Computed values

an O vacancy with 2 Al in place of 2 Hf beside it near the interface of monoclinic HfO2(001) on amorphous SiO2 (d = 0.7 Å from interface 1 into m-HfO<sub>2</sub>) was studied in TASK (remark: one site in one model; a metastable level in HSE06; the same calculation in HSE06 missed its lab check), where its (+2/+1) charge transition level above the VBM of monoclinic HfO<sub>2</sub> equals 0.39 eV, its (+1/0) charge transition level above the VBM of monoclinic HfO<sub>2</sub> equals 0.59 eV, its (0/-1) charge transition level above the VBM of monoclinic HfO<sub>2</sub> equals 5.48 eV and its (-1/-2) charge transition level above the VBM of monoclinic HfO<sub>2</sub> equals 4.99 eV.